{"formula": "GeBi₃SbTe₇", "sg": "P3m1", "case": "at 2 gigapascals", "xc": "LDA (VWN)", "remark": "doubtful: the gap is so narrow that the bands may be inverted", "electron effective mass m* [mₑ]": 0.09}
{"formula": "NiCoSi₄", "sg": "R3̄m", "case": "under biaxial strain of +1% in the (0001) plane", "xc": "DFT (PBEsol)", "mean atomic volume [Å^3/atom]": 12.8}
{"formula": "elemental silver", "sg": "R3̄m", "xc": "DFT (PBEsol)", "density ρ [g/cm³]": 10.76, "average nearest-neighbor distance ⟨dNN⟩ [angstrom]": 2.850, "cell length a [angstrom]": 2.850, "unit-cell edge length c [angstrom]": 21.29, "minimum distance from Ag to any other atom [angstrom]": 2.850, "lab value": "Ag (phase not stated): density 10.5 g/cm³ (293 K, cubic)"}
{"formula": "NbHf₃O₈", "sg": "P4̄m2", "case": "under biaxial strain of -1.6% in the (110) plane", "xc": "r2SCAN meta-GGA", "lattice strain perpendicular to the (110) planes [%]": 0.767}